{"formula": "monoclinic ordered W₀.₇₅Mo₀.₂₅S₀.₂₅Se₁.₇₅", "sg": "#8", "xc": "HSE06+D3(BJ)", "calculated largest eigenvalue gap in the neighborhood of the Fermi level [eV]": 1.422, "calculated E_LUMO − E_HOMO [eV]": 1.422}